transition-state theory on r²SCAN+rVV10 gives the reaction [C5H7O2]* + Ru(PhEt)(Et-chd) → [C5H7O2]Ru(PhEt)* + Et-chd (Ru(PhEt)(Et-chd) = (1-ethyl-1,4-cyclohexadiene)(ethylbenzene)ruthenium) at a full inhibitor layer of acetylacetone (enol) (bound by Hacac + NH2* → C5H7O2* + NH3; 3.4 per nm²) on amorphous Si3N4 film surface with NH2 and NH site densities of 4.3 and 4.3 nm⁻², respectively (1.16 nm² cell, gas at 10 Pa) (remark: not checked against measurements; from a constrained structure, not a true saddle; its edge-sharing tetrahedra may be unusually reactive; one patch of a glass that a learned potential made; the products lie above the transition state; the slab has a lower form; with estimated vibrations) a log10 of the reaction probability at 250 °C of -24.6.

RPBE//rev-vdW-DF2 predicts that Ru(EtCp)2 adsorbed on Al-terminated RuAl(100) precovered with 14.9 Al per nm² (1.61 nm² cell) (remark: the same calculation in rev-vdW-DF2 missed its lab check on clean surfaces; the layer is metastable) has an adsorption energy ΔE_ads (exothermic negative) of 0.40 eV and an E_ads − E_ads(clean surface), positive if weaker of 0.11 eV.

binary-encounter-Bethe (BEB) theory on Hartree-Fock orbitals with an ωB97M-V threshold gives gaseous SeMeBr (name: bromo(methyl)selenium) (remark: not checked against measurements) a total electron ionization (EI) cross-section maximum of 11.2 Å² and an energy of the electron-impact ionisation cross-section maximum of 62 eV.

optB86b-vdW on r²SCAN geometries predicts that Ni migration by the vacancy mechanism in TiSi2 (Fddd) (on Si's site, paired with a vacancy of Si, axes a < b < c, rich limits set by the pure elements or spontaneous vacancies, ignoring other compounds) (remark: the same calculation in r2SCAN missed its lab check; diffusion in real samples may be far faster) has an activation energy for diffusion including vacancy formation in the titanium-rich limit of 2.08 eV and an activation energy for diffusion including vacancy formation in the silicon-rich limit of 2.90 eV.